DFT results

1. non-crystalline Al₂O₃ with an areal fluorine density of 7.2 atoms nm⁻², MoO2Cl2 adsorbed on a full inhibitor layer of aniline (bound by aniline → aniline*; 0.9 per nm²), 1.11 nm² of surface per supercell: transition-state theory on optB88-vdW//r2SCAN+rVV10 (remark: not checked against measurements; one patch of a glass that a learned potential made; the slab has a lower form; with estimated vibrations) Arrhenius desorption activation energy of the intact molecule at 400 °C 0.90 eV, log10 k_des (k_des in s⁻¹) for desorption of the intact molecule at 250 °C 8.5, log10 k_des (k_des in s⁻¹) for desorption of the intact molecule at 400 °C 10.4, log10 k_des (k_des in s⁻¹) for desorption of the intact molecule at 550 °C 11.6
2. methyl-terminated amorphous SiO₂ with residual OH (2.8 Si-CH₃ and 1.4 OH per nm²), a model of SiOCH, tetraisopropoxohafnium adsorbed, 1.45 nm² of surface per supercell: transition-state theory on r2SCAN+rVV10 (remark: not checked against measurements; one patch of a glass that a learned potential made; the slab may have a lower form) Arrhenius desorption activation energy of the intact molecule at 250 °C 1.29 eV, log10 of the prefactor of molecular desorption in s⁻¹ at 250 °C 22.0, log10 k_des (k_des in s⁻¹) for desorption of the intact molecule at 150 °C 6.6, log10 k_des (k_des in s⁻¹) for desorption of the intact molecule at 250 °C 9.5, log10 k_des (k_des in s⁻¹) for desorption of the intact molecule at 350 °C 11.5, log10 k_des (k_des in s⁻¹) for desorption of the intact molecule at 450 °C 12.9
3. bare W(110) slab, WCl5 adsorbed on a full inhibitor layer of aniline (bound by aniline → C6H6N* + ½ H2; 2.0 per nm²), less one molecule per cell,, 1.48 nm² of surface per supercell: transition-state theory on rev-vdW-DF2//r2SCAN+rVV10 (remark: not checked against measurements; with estimated vibrations) Arrhenius desorption activation energy of the intact molecule at 400 °C 5.94 eV, log10 k_des (k_des in s⁻¹) for desorption of the intact molecule at 250 °C -39.7, log10 k_des (k_des in s⁻¹) for desorption of the intact molecule at 400 °C -26.9, log10 k_des (k_des in s⁻¹) for desorption of the intact molecule at 550 °C -18.8
4. amorphous HfO2 with 6.7 OH per nm², tetrakis(tert-butoxo)hafnium adsorbed on a full inhibitor layer of butylphosphonic acid (bound by BuPO3H2 + OH* → PC4H10O3* + H2O; 3.3 per nm²), 1.19 nm² cell: transition-state theory on optB88-vdW//r2SCAN+rVV10 (remark: not checked against measurements; crowded by its periodic images; one patch of a glass that a learned potential made; with estimated vibrations) Arrhenius desorption activation energy of the intact molecule at 250 °C 1.29 eV, log10 k_des (k_des in s⁻¹) for desorption of the intact molecule at 150 °C 5.5, log10 k_des (k_des in s⁻¹) for desorption of the intact molecule at 250 °C 8.4, log10 k_des (k_des in s⁻¹) for desorption of the intact molecule at 350 °C 10.4
5. bare Ru(0001) slab, tricarbonyl(trimethylenemethane)ruthenium adsorbed on a full inhibitor layer of HCOOH (bound by HCOOH → CHO2* + ½ H2; 7.6 per nm²), less one molecule per cell,, 1.57 nm² of surface per supercell: transition-state theory on r2SCAN+rVV10 (remark: not checked against measurements; the inhibitors move aside, over an unknown barrier; with estimated vibrations) Arrhenius desorption activation energy of the intact molecule at 250 °C 0.86 eV, log10 of the prefactor of molecular desorption in s⁻¹ at 250 °C 18.2, log10 k_des (k_des in s⁻¹) for desorption of the intact molecule at 150 °C 7.9, log10 k_des (k_des in s⁻¹) for desorption of the intact molecule at 250 °C 9.9, log10 k_des (k_des in s⁻¹) for desorption of the intact molecule at 350 °C 11.2
6. amorphous Si₃N₄ with 4.3×10¹⁴ cm⁻² NH₂ and 4.3×10¹⁴ cm⁻² NH, dimethylbis(methylcyclopentadienyl)hafnium adsorbed on a full inhibitor layer of acetic acid (bound by AcOH + NH2* → C2H3O2* + NH3; 4.3 per nm²), 1.16 nm² of surface per supercell: transition-state theory on HSE06-D3(BJ)//r2SCAN+rVV10 (remark: not checked against measurements; one patch of a glass that a learned potential made; the slab has a lower form; with estimated vibrations) Arrhenius desorption activation energy of the intact molecule at 250 °C 0.87 eV, log10 k_des (k_des in s⁻¹) for desorption of the intact molecule at 150 °C 7.9, log10 k_des (k_des in s⁻¹) for desorption of the intact molecule at 250 °C 10.0, log10 k_des (k_des in s⁻¹) for desorption of the intact molecule at 350 °C 11.3
7. bare Mo(110), MoCl5 adsorbed on a full inhibitor layer of hexanethiol (bound by HexSH → C6H13* + S* + ½ H2; 2.6 per nm²), less one molecule per cell,, 1.54 nm² cell: transition-state theory on optB88-vdW//r2SCAN+rVV10 (remark: not checked against measurements; its electronic state is in doubt; with estimated vibrations) Arrhenius desorption activation energy of the intact molecule at 400 °C 5.76 eV, log10 k_des (k_des in s⁻¹) for desorption of the intact molecule at 250 °C -37.4, log10 k_des (k_des in s⁻¹) for desorption of the intact molecule at 400 °C -25.0, log10 k_des (k_des in s⁻¹) for desorption of the intact molecule at 550 °C -17.2